First-principles data

## CeO$_{6}$OsRa$_{2}$ (space group P6$_{3}$/mmc, no. 194)
r²SCAN results
max. atomic moment: 0.57 Bohr magnetons
μ$_{0M}$: 0.00 T
E(lowest non-FM order) − E(FM): -6 meV per magnetic atom

## AsSe$_{2}$ (space group C2, no. 5)
r²SCAN results
interband spacing to the next-higher band at the electron band edge: 0.26 eV
smallest separation ΔE$_{min}$ to the next band for near-edge hole states: 0.10 eV
smallest principal effective mass of holes: 0.19 m0
largest principal effective mass of holes: 20.24 m0
magnitude of the exchange splitting of the valence band edge: 0.00 eV
splitting between the top two valence bands at the VBM: 0.18 eV

## AsHfN (space group Cmcm, no. 63), (130) surface
r²SCAN results
γ$_{surf}$: 0.98 J/m²

## B$_{3}$CoNi$_{2}$ (space group Cmcm, no. 63)
r²SCAN results
E$_{f}$: -0.26 eV per atom

## RhSn (space group P6/mmm), (11-21) surface
r²SCAN results
vacuum work function: 4.53 eV

## AsCs$_{3}$O$_{3}$ (space group P2$_{1}$3, no. 198)
r²SCAN+rVV10 results
calculated density: 4.91 g/cm3
decomposition energy ΔE$_{d}$ (compound minus competing phases): -33 meV atom⁻¹
energy of cohesion: 3.74 eV per atom

## Al$_{2}$B$_{2}$O$_{9}$Sr$_{3}$ (space group P$\bar{3}$m1, no. 164)
r²SCAN results
E$_{f}$: -3.01 eV per atom

## AsGa$_{2}$In$_{2}$O$_{10}$Tl (space group R$\bar{3}$, no. 148)
r²SCAN results
V/N: 11.9 Å³/atom

## FeSnV (space group F$\bar{4}$3m, no. 216), (110) surface
r²SCAN results
γ$_{surf}$: 1.62 J/m²

## OsP$_{4}$Ru$_{3}$ (space group Pm, no. 6)
r²SCAN results
calculated density: 9.45 g/cm3
decomposition energy ΔE$_{d}$ (compound minus competing phases): 48 meV atom⁻¹
energy of cohesion: 5.61 eV per atom
electronic DOS g(E$_{F}$): 0.16 per eV per atom

## Sc6Ta3C8Br (space group P-31m)
r²SCAN results
V/N: 12.7 Å³/atom

## GeRu$_{4}$Si$_{3}$ (space group R3, no. 146)
r²SCAN results
theoretical E$_{gap}$: 0.24 eV

## BiZn23GaCr7N32 (space group Cm)
r²SCAN results
calculated density: 5.85 g/cm3
energy of cohesion: 3.60 eV per atom

## Cu$_{2}$Mn$_{3}$NiO$_{8}$ (space group P4$_{3}$32, no. 212)
r²SCAN+U results
E$_{f}$: -1.55 eV per atom

## MgN$_{2}$Ti (space group Fd$\bar{3}$m, no. 227)
r²SCAN results
magnetic moment: 0.00 μB/atom

## Be$_{2}$PoTe (space group I$\bar{4}$2d, no. 122)
r²SCAN results
rigidity modulus: 38 GPa
elastic modulus (E): 94 GPa